First-principles data

Task: estimate the HSE06 ΔSCF on r2SCAN+rVV10 geometries result for a surface Hf atom (bonded to 5 O, and to C of the adsorbate; 1.0 Å below the adsorbate-free surface's top heavy atom) beside reacted CF2 (split into CF (on Hf and O) and F (on Hf)) on bare monoclinic HfO2(-111) (coverage 0.76 per nm²) (remark: its lab check passed, but had no case like this; its calibration, in a metal, may not carry over; other products may be lower; less sure for a transition metal in a compound).
Answer: core-level Hf 4f7/2 binding energy (from the vacuum level of the adsorbate-free surface, calibrated to one measured line) 21.51 eV